DFT results

When Bi$_{4}$Ac$_{5}$CsS$_{2}$ in P$\bar{3}$m1, trigonal is calculated with optB86b-vdW, the ρ is 7.86 g/cm3 and the E$_{hull}$ (compound itself excluded from the hull) is 28 meV/atom.

We ran r²SCAN on AuBaBO$_{3}$ in Cmcm, orthorhombic and found that its ρ is 6.86 g/cm3 and its crystal binding energy relative to isolated atoms is 5.53 eV/atom.

We ran r²SCAN on Ca3ScPd12Ge2 in P21/m and found that its magnetic moment is 0.0 Bohr magnetons per atom.

We ran r²SCAN+rVV10 on BiAg$_{3}$Cl$_{6}$ in R$\bar{3}$, rhombohedral and found that its ρ is 4.87 g/cm3, its E$_{hull}$ (compound itself excluded from the hull) is 18 meV/atom and its crystal binding energy relative to isolated atoms is 2.87 eV/atom.

When YAlTe3 in R3m is calculated with rev-vdW-DF2, the magnetic moment is 0.0 Bohr magnetons per atom.

We ran r²SCAN+rVV10 on Mo$_{3}$W$_{3}$K$_{2}$Te$_{6}$ in Pm, monoclinic and found that its K$_{0}$ is 37 GPa.

We ran r²SCANh on NaAs3O4Cl2 in P1 and found that its formation energy from the elements is -1.3 eV/atom.

When RuUB$_{4}$ in Pbam, orthorhombic is calculated with r²SCAN (remark: the magnetic order is undecided), the largest atom-resolved magnetic moment is 1.53 μB, the J$_{s}$ is 0.00 T, the unsigned degree of spin polarisation at E$_{F}$ is 0.0 % and the FM stabilisation energy against the most favourable competing order is -4 meV per magnetic atom.

When Au$_{3}$Cs$_{4}$I$_{13}$ in Im$\bar{3}$, cubic is calculated with r²SCAN+rVV10, the magnetic moment is 0.0 Bohr magnetons per atom.

When Th$_{3}$CeO$_{8}$ in I4/mmm, tetragonal is calculated with r²SCAN, the computed energy gap is 2.2 eV.

We ran r²SCAN+rVV10 on Pb$_{3}$PF$_{11}$ in Amm2, orthorhombic and found that its ρ is 6.74 g/cm3, its E$_{hull}$ (compound itself excluded from the hull) is 2 meV/atom and its crystal binding energy relative to isolated atoms is 4.24 eV/atom.

When MgSiF$_{6}$ in P312, trigonal is calculated with r²SCAN, the clamped-ion permittivity ε$_{∞}$ computed with the r2SCAN functional is 1.95.

When PdPtZn2Sb2 in P-4m2 is calculated with r²SCAN, the ρ is 9.83 g/cm3, the E$_{hull}$ (compound itself excluded from the hull) is 173 meV/atom, the crystal binding energy relative to isolated atoms is 3.29 eV/atom and the DOS(E$_{F}$) is 0.36 per eV per atom.

When HfMgLi$_{2}$S$_{4}$ in I$\bar{4}$m2, tetragonal is calculated with r²SCAN, the ρ is 4.08 g/cm3 and the crystal binding energy relative to isolated atoms is 4.55 eV/atom.

When CaGeN$_{2}$ in I$\bar{4}$2d, tetragonal is calculated with HSEsol, the computed energy gap is 4.2 eV.

We ran GGA-PBE on BeCo$_{3}$Ce$_{2}$ in R$\bar{3}$m, rhombohedral and found that its ρ is 8.87 g/cm3, its E$_{hull}$ (compound itself excluded from the hull) is 6 meV/atom, its crystal binding energy relative to isolated atoms is 4.83 eV/atom and its DOS(E$_{F}$) is 1.01 per eV per atom.

We ran GGA-PBE on antifluorite Rb$_{2}$O in Fm$\bar{3}$m, cubic and found that its computed energy gap is 1.3 eV.

We ran r²SCAN+rVV10 on ScGdF$_{6}$ in R$\bar{3}$, rhombohedral and found that its magnetic moment is 0.9 Bohr magnetons per atom.

When TlGe3SbTe5 in R3m is calculated with HSEsol, the computed E$_{g}$ (direct) is 0.75 eV, the ρ is 6.83 g/cm3 and the E$_{hull}$ (compound itself excluded from the hull) is 19 meV/atom.

We ran r²SCAN on Ag$_{2}$Cu$_{15}$Ca$_{2}$ in R$\bar{3}$m, rhombohedral and found that its ρ is 7.75 g/cm3, its E$_{hull}$ (compound itself excluded from the hull) is 33 meV/atom, its crystal binding energy relative to isolated atoms is 3.64 eV/atom and its DOS(E$_{F}$) is 0.30 per eV per atom.

When Ti$_{3}$Na$_{4}$O$_{8}$ in F222, orthorhombic is calculated with HSE, the computed energy gap is 3.9 eV.

We ran r²SCAN on GaCuTh in P6$_{3}$mc, hexagonal and found that its magnetic moment is 0.0 Bohr magnetons per atom.

When NiO$_{2}$ in P6$_{3}$mc, hexagonal is calculated with r²SCAN+rVV10, the magnetic moment is 0.0 Bohr magnetons per atom.

When Mo$_{6}$CaSe$_{2}$S$_{6}$ in R$\bar{3}$, rhombohedral is calculated with r²SCAN, the formation energy from the elements is -0.9 eV/atom.

When BaNbO2N in Pmc21 is calculated with r²SCANh, the computed E$_{g}$ (direct) is 2.79 eV, the ρ is 6.39 g/cm3 and the E$_{hull}$ (compound itself excluded from the hull) is -51 meV/atom.

When O1-CoO$_{2}$ (u: 12.0, double counting: following, kelvin: 600) is calculated with PBEsol+DMFT at 600 K with U = 12 eV, paramagnetic, the paramagnetic DMFT band gap is 0.0 eV, the DFT+DMFT mass enhancement factor is 2.3, the DMFT Sommerfeld coefficient C$_{el}$/T per formula unit is 20.6 mJ/(mol K²), the largest long-time local moment (z component, paramagnetic DMFT) is 0.8 μB and the largest unscreened (instantaneous) local moment along one axis within DMFT is 1.60 μB.

We ran r²SCAN on TcUNa$_{2}$O$_{6}$ in P2$_{1}$/c, monoclinic and found that its largest atom-resolved magnetic moment is 1.60 μB, its J$_{s}$ is 0.00 T and its FM stabilisation energy against the most favourable competing order is -31 meV per magnetic atom.

We ran HSE on LaPbTlSe$_{6}$ in I422, tetragonal and found that its computed E$_{g}$ (direct) is 1.85 eV.

We ran r²SCAN on α-GdB$_{3}$O$_{6}$ and found that its computed energy gap is 4.5 eV.

We ran r²SCAN on NbScO$_{4}$ in I$\bar{4}$m2, tetragonal and found that its magnetic moment is 0.0 Bohr magnetons per atom.

We ran r²SCAN+rVV10 on FeCdI$_{4}$ in I$\bar{4}$, tetragonal and found that its computed E$_{g}$ (direct) is 0.90 eV.

We ran r²SCAN on YRbO$_{2}$ in R$\bar{3}$m, rhombohedral and found that its ρ is 5.02 g/cm3, its E$_{hull}$ (compound itself excluded from the hull) is -115 meV/atom and its crystal binding energy relative to isolated atoms is 5.59 eV/atom.